{"formula": "LaYPtGe", "sg": "Amm2", "xc": "DFT (PBEsol)", "Poisson's ratio (Hill average)": 0.333, "longitudinal speed of sound in a polycrystal [km/s]": 3.854, "transverse speed of sound in a polycrystal [km/s]": 1.929, "elastic Debye temperature [K]": 224.0}
{"formula": "Ba2FeSbO6", "sg": "Fm-3m", "xc": "hybrid DFT (HSE06)", "remark": "not the ground state", "Poisson's ratio (Hill average)": 0.259, "longitudinal speed of sound in a polycrystal [km/s]": 6.375, "transverse speed of sound in a polycrystal [km/s]": 3.637, "elastic Debye temperature [K]": 508.9}
{"formula": "Rb3VO4", "sg": "P-43m", "xc": "vdW-DF", "Poisson's ratio (Hill average)": 0.421, "longitudinal speed of sound in a polycrystal [km/s]": 3.567, "transverse speed of sound in a polycrystal [km/s]": 1.318, "elastic Debye temperature [K]": 155.3}
{"formula": "Ca6GeO8", "sg": "Fm-3m", "xc": "DFT (PBEsol)", "Poisson's ratio (Hill average)": 0.234, "longitudinal speed of sound in a polycrystal [km/s]": 7.680, "transverse speed of sound in a polycrystal [km/s]": 4.523, "elastic Debye temperature [K]": 624.0}